Formula & Symmetry & Theory & Energy separation ΔE to the next valence band [eV] \\
\hline
C$_7$H$_6$HgI$_2$N$_2$ & P2$_1$/c & r2SCAN+rVV10 & 0.00 \\
ZnAl$_4$As$_4$Se & R3m & r2SCAN & 0.00 \\
FrCuAu$_2$S$_2$ & C2/m & r2SCAN+rVV10 & 0.49 \\
Rb2Hf(PO4)2 & P-3 & r2SCAN & 0.00 \\
Pd$_2$SBr$_2$ & I4$_1$/amd & r2SCAN+rVV10 & 0.00 \\
RbNbCl6 & C2/c & r2SCAN+rVV10 & 0.00 \\
Sr3SeS2 & Immm & r2SCAN+rVV10 & 0.00 \\
Fr2P2S6 & Immm & r2SCAN+rVV10 & 0.10 \\
KBa2PaSe5 & Immm & r2SCAN+rVV10 & 0.41 \\
C$_{10}$H$_{14}$N$_4$O$_2$ & Cc & r2SCAN+rVV10 & 0.00 \\
La$_2$Hf$_2$O$_7$ (lanthanum hafnate) & P2$_1$ & r2SCAN & 0.00 \\
Pr$_4$NS$_3$Cl$_3$ & P6$_3$mc & r2SCAN & 0.00 \\
Ca$_3$Pb(CO$_3$)$_4$ & R32 & r2SCAN & 0.20 \\
K3PrSb2O6 & P-3m1 & r2SCAN & 0.57 \\
PO2F & P212121 & r2SCAN+rVV10 & 0.00 \\
K$_2$SrCd$_2$S$_4$ & C2/m & r2SCAN+rVV10 & 0.14 \\
Ra$_2$InNbO$_6$ & Fm$\bar{3}$m & r2SCAN & 0.00 \\
Ca$_6$N$_3$Br$_2$Cl & P$\bar{3}$m1 & r2SCAN & 0.00 \\
ThZrN$_2$Te & P2$_1$/m & r2SCAN & 0.62 \\
CsMgPdF$_5$ & Imma & r2SCAN & 0.92 \\
K2PbZn2Se4 & C2/m & r2SCAN+rVV10 & 0.85 \\
Cu$_3$TaTe$_2$Se$_2$ & Cmm2 & r2SCAN+rVV10 & 0.02 \\
LaAuS$_2$ & Pbcm & r2SCAN & 0.18 \\
Al2O3 & P-31c & r2SCAN & 0.00 \\